## N monomer on bare InAs(110)
r2SCAN+rVV10 results
remark: this method missed its lab check on barriers; the adatom is metastable, as it's lower once it enters or rearranges the surface; it may sink or react before it hops
hopping diffusion barrier in the easiest direction: 1.071 eV

## a single Ga adatom on Al(100)
GGA-PBEsol results
remark: the same calculation in r2SCAN+rVV10 missed its lab check on barriers
hopping diffusion barrier in the easiest direction: 0.508 eV
barrier for exchange with a surface atom: 0.296 eV

## isolated Pb atom on a single MoSe2 layer
HSE06//r2SCAN+rVV10 results
remark: the same calculation in r2SCAN+rVV10 missed its lab check on barriers
hopping diffusion barrier in the easiest direction: 0.149 eV

## isolated Sb atom on a single WS2 layer
r2SCAN+rVV10 in VASP results
remark: this method missed its lab check on barriers; the search for paths was incomplete
hopping diffusion barrier in the easiest direction: 0.009 eV

## a single Ir adatom on bare β-Mo2N(001)
rev-vdW-DF2 results
remark: the same calculation in r2SCAN+rVV10 missed its lab check on barriers; the adatom is metastable, as it's lower once it enters or rearranges the surface
hopping diffusion barrier in the easiest direction: 1.415 eV
hopping diffusion barrier in the second easiest direction: 1.436 eV

## a single W adatom on two layers of pseudomorphic Ag on Pt(111)
r2SCAN+rVV10 results
remark: not checked against measurements; the slab's magnetism may be an artefact; the added element's arrangement is assumed
hopping diffusion barrier in the easiest direction: 0.022 eV

## single Co adatom on 3% biaxially tensile-strained Ti(0001)
r2SCAN+rVV10 results
remark: not checked against measurements; the adatom is metastable, as it's lower once it enters or rearranges the surface; functionals disagree on its spin
hopping diffusion barrier in the easiest direction: 0.063 eV

## a single F adatom on monolayer MoTe2
r2SCAN+rVV10 results
remark: this method missed its lab check on barriers; may depend on the cell and k-mesh
hopping diffusion barrier in the easiest direction: 0.199 eV

## Ge monomer on bare MgO(100)
HSE06//r2SCAN+rVV10 results
remark: the same calculation in r2SCAN+rVV10 missed its lab check on barriers; assumes that the spin changes freely along the path
hopping diffusion barrier in the easiest direction: 0.737 eV

## Zr adatom on Hf(0001)
RPBE results
remark: the same calculation in r2SCAN+rVV10 missed its lab check on barriers; the slab's magnetism may be an artefact
hopping diffusion barrier in the easiest direction: 0.059 eV

## a single Na adatom on Au(111)
r2SCAN+rVV10 results
remark: this method missed its lab check on barriers
hopping diffusion barrier in the easiest direction: 0.023 eV

## a single Cr adatom on Cu(110)
GGA-PBEsol results
remark: the same calculation in r2SCAN+rVV10 missed its lab check on barriers
hopping diffusion barrier in the easiest direction: 0.184 eV
hopping diffusion barrier in the second easiest direction: 1.247 eV
barrier for exchange with a surface atom: 0.299 eV

## a single Cr adatom on Re(0001)
RPBE results
remark: the same calculation in r2SCAN+rVV10 missed its lab check on barriers; functionals disagree on its spin
hopping diffusion barrier in the easiest direction: 0.107 eV

## single Ag adatom on 3% biaxially tensile-strained Mo(110)
GGA-PBEsol results
remark: not checked against measurements
hopping diffusion barrier in the easiest direction: 0.201 eV

## Bi adatom on W(100)
GGA-PBEsol results
remark: the same calculation in r2SCAN+rVV10 missed its lab check on barriers
hopping diffusion barrier in the easiest direction: 0.960 eV
hopping diffusion barrier in the second easiest direction: 1.231 eV

## S/1T-SnS2 monolayer (single adatom)
rev-vdW-DF2 results
remark: the same calculation in r2SCAN+rVV10 missed its lab check on barriers
hopping diffusion barrier in the easiest direction: 0.629 eV

## single W adatom on 3% biaxially tensile-strained Ir(111)
RPBE results
remark: not checked against measurements
hopping diffusion barrier in the easiest direction: 0.671 eV

## S monomer on bare ZrN(100)
r2SCAN+rVV10 results
remark: this method missed its lab check on barriers; the program warned about an electronic state
hopping diffusion barrier in the easiest direction: 0.225 eV

## Si adatom on Pd(111)
r2SCAN+rVV10 results
remark: this method missed its lab check on barriers; the slab's magnetism may be an artefact
hopping diffusion barrier in the easiest direction: 0.256 eV

## single Al adatom on 3% biaxially tensile-strained Ta(110)
RPBE results
remark: not checked against measurements
hopping diffusion barrier in the easiest direction: 0.488 eV

## a single Sn adatom on bare β-Si3N4(0001)
rev-vdW-DF2 results
remark: the same calculation in r2SCAN+rVV10 missed its lab check on barriers; the surface is metastable, as it has a lower form
hopping diffusion barrier in the easiest direction: 0.812 eV

## one Mg adatom on adsorbate-free wurtzite ZnO(10-10)
HSE06//r2SCAN+rVV10 results
remark: the same calculation in r2SCAN+rVV10 missed its lab check on barriers; the adatom is metastable, as it's lower once it enters or rearranges the surface
hopping diffusion barrier in the easiest direction: 0.120 eV
hopping diffusion barrier in the second easiest direction: 1.144 eV

## single Ni atom adsorbed on 4H-SiC(0001) whose top-layer Si atoms each carry one H
r2SCAN+rVV10 results
remark: this method missed its lab check on barriers
hopping diffusion barrier in the easiest direction: 0.553 eV

## N adatom on Rh(100)
r2SCAN+rVV10 results
remark: this method missed its lab check on barriers; the program warned about an electronic state
hopping diffusion barrier in the easiest direction: 0.608 eV